DFT (r2SCAN) gives LaRu2SiAs (I4mm, no. 107) an electrons per atom (filled shells, Si 3p) of 2.6, a band centre from the Fermi level (filled shells, Si 3p) of -3.67 eV, an electrons per atom (filled shells, As 4s) of 1.5, a band centre from the Fermi level (filled shells, As 4s) of -12.16 eV, an electrons per atom (filled shells, As 4p) of 3.4 and a band centre from the Fermi level (filled shells, As 4p) of -4.47 eV.
DFT (r2SCAN) gives CaLaO(BO3) (Pnma) a field gradient Vzz (Ca) of -4.83 ×10²¹ V/m², a field gradient's asymmetry (Ca) of 0.56, a quadrupole coupling size (Ca) of 4.77 MHz, a highest NQR line (Ca) of 0.988 MHz, a field gradient Vzz (La) of 15.2 ×10²¹ V/m² and a field gradient's asymmetry (La) of 0.05.
DFT (r2SCAN) gives intermetallic Ba2Cu15Zn2 (R-3m, no. 166) a field gradient Vzz (Ba) of 8.17 ×10²¹ V/m², a field gradient's asymmetry (Ba) of 0.00, a quadrupole coupling size (Ba) of 46.6 MHz, a highest NQR line (Ba) of 23.3 MHz, a field gradient Vzz (Zn) of 2.38 ×10²¹ V/m² and a field gradient's asymmetry (Zn) of 0.00.
DFT (r2SCAN) gives barium indium rhenium oxide (Ba2InReO6) (Fm-3m, no. 225) a nearest neighbours (Re–O) of 1.97 Å, a nearest neighbours (In–O) of 2.15 Å and a nearest neighbours (Ba–O) of 2.92 Å.
DFT (r2SCAN) predicts that Sr2DySbO6 (P21/c) has an electrons per atom (filled shells, O 2p) of 5.1 and a band centre from the valence band top (filled shells, O 2p) of -1.47 eV.
r2SCAN+rVV10 gives Ca3AtCl5 (Cmmm, no. 65) a mean Bader basin volume (Ca) of 13.7 Å³, a mean Bader basin volume (At) of 53.6 Å³ and a mean Bader basin volume (Cl) of 35.5 Å³.
r2SCAN+U predicts that silver copper plutonium oxide (AgCuPu2O8) (P-1, no. 2) has a volume of 12.9 Å³/atom.
DFT (r2SCAN) gives Ca3RhIn3Ge2 (P-62m) a nearest neighbours (Rh–In) of 2.82 Å, a nearest neighbours (In–Ge) of 2.84 Å and a nearest neighbours (Ca–Rh) of 3.04 Å.